Calculated properties

formula  symmetry  case  theory  result
Cl6PdS2  P-1  -  rev-vdW-DF2  total magnetic moment per atom 0.0 μB/atom
NO2Ti2  C2/m  -  r2SCAN meta-GGA  ΔHf -2.7 eV per atom
Sc2Ti  P6/mmm  -  optB86b-vdW  ΔHf 0.1 eV per atom
BiLaO2Th  I4mm  temperature: 300  Boltzmann equation in PET-MAD, on a structure that the potential relaxed and DFT didn't  relative coherence contribution to the lattice thermal conductivity at 300 K (BTE, machine-learned potential) 1.00 %; four-phonon scattering fraction for heat-carrying phonons at 300 K (BTE, MLIP) 11.0 %; phonon mean free path at which the normalized cumulative κL reaches 0.5 (BTE with an MLFF, T = 300 K) 28.1 nm; κL along a at 300 K (MLIP, BTE) 8.72 W/mK; MLIP-based phonon thermal conductivity in the b direction at 300 K from Boltzmann transport theory 8.72 W/mK; phonon thermal conductivity along the c axis at 300 K from the BTE with an ML potential 2.98 W/mK
Ca2N2Sc  P-3m1  -  r2SCAN meta-GGA  rigidity modulus 24 GPa; elastic modulus 63 GPa
CdSb2  I4_122  temperature: 300  Boltzmann equation in r2SCAN+rVV10  directionally averaged lattice thermal conductivity κL at 300 K from the r2SCAN phonon BTE 1.72 W/mK; smallest eigenvalue of the κL tensor at 300 K (r2SCAN-BTE) 1.33 W/mK; highest-to-lowest directional ratio of lattice thermal conductivity κl at 300 K obtained by solving the BTE with r2SCAN force constants 1.90; mean phonon Γ/ω at 300 K (r2SCAN BTE) 3.14 %; relative coherence contribution to the lattice thermal conductivity at 300 K (BTE, r2SCAN) 5.16 %
PbRe2O8  P-3  -  r2SCAN, of the electrons alone, at long wavelengths  optical birefringence 0.011; RI 1.808
AsBeGaTe  R3m  -  DD-r2SCANH with spin-orbit coupling  calculated energy gap 1.6 eV
C2SiTi  P3m1  -  r2SCAN meta-GGA  ΔHf -0.4 eV per atom
Mg3Nb3O11Ta3  P3m1  -  r2SCAN meta-GGA  rigidity modulus 98 GPa; elastic modulus 253 GPa
Cu2GeTe4Zn  I-42m  -  r2SCAN+rVV10  ΔHf -0.2 eV per atom
HgLiMg4Si  P4/mmm  (112) surface  r2SCAN meta-GGA  electron work function 3.9 eV